DFT results

Calculations on tungsten mononitride (WN) (P6$_{3}$mc) with LDA (VWN) yield a DOS within ~0.2 eV of E$_{F}$ of 0.683 states/eV per atom and a mean Fermi velocity ⟨v$_{F}$⟩ of 3.925 10⁵ m/s.